First-principles data

Within r2SCAN, LiSrPb in P-6m2 is found to have a net spin moment of 0.00 μB/atom.

Sb4O5 in Imm2 was studied in r2SCAN, where its net spin moment equals 0.00 μB/atom.

CsAgPdCl6 in F-43m was studied in r2SCAN, where its net spin moment equals 0.00 μB/atom.

Within r2SCAN, CsTa2HO5 in I41md is found to have a net spin moment of 0.00 μB/atom.

Within r2SCAN, La2CF in P-3m1 is found to have a net spin moment of 0.00 μB/atom.

AlB2-type ThAl2 was studied in r2SCAN, where its net spin moment equals 0.00 μB/atom.

CaIrGeSi2 in I4mm was studied in r2SCAN, where its net spin moment equals 0.00 μB/atom.

Within r2SCAN, SrTl3 in P63/mmc is found to have a net spin moment of 0.00 μB/atom.

LiPt2In in I4/mmm was studied in r2SCAN, where its net spin moment equals 0.00 μB/atom.

Within r2SCAN, NH4La(SO4)2 in P21/m is found to have a net spin moment of 0.00 μB/atom.

monoclinic GaAlO3 was studied in HSE06, where its net spin moment equals 0.00 μB/atom.

Sr2Ga2I in R-3m was studied in r2SCAN, where its net spin moment equals 0.00 μB/atom.

Within r2SCAN, Th2In in P63/mmc (remark: the magnetic order is undecided) is found to have a net spin moment of 0.14 μB/atom.

ordered Rb0.75K0.25I in Pm-3m was studied in r2SCAN+rVV10, where its net spin moment equals 0.00 μB/atom.

Within PBEsol, SrPd3B2 in P6/mmm is found to have a net spin moment of 0.00 μB/atom.

Within optB86b-vdW, Cu5AuI6 in C222 is found to have a net spin moment of 0.00 μB/atom.

BaTeO3 in Pna21 was studied in r2SCAN, where its net spin moment equals 0.00 μB/atom.

Cs2ThCl6 in P-3m1 was studied in r2SCAN+rVV10, where its net spin moment equals 0.00 μB/atom.

Within r2SCAN, LiFe3PdP12 in R-3 is found to have a net spin moment of 0.00 μB/atom.

Li4FeSb2 in P4222 was studied in r2SCAN, where its net spin moment equals 0.00 μB/atom.

CsAuH4 in I4/mcm was studied in r2SCAN+rVV10, where its net spin moment equals 0.00 μB/atom.

Within r2SCAN, ordered Rb0.5Na0.5MgF3 in R3 is found to have a net spin moment of 0.00 μB/atom.

Within HSE06+D3, SnSi in P63mc is found to have a net spin moment of 0.00 μB/atom.

BeSiSb2 in P-4m2 was studied in r2SCAN, where its net spin moment equals 0.00 μB/atom.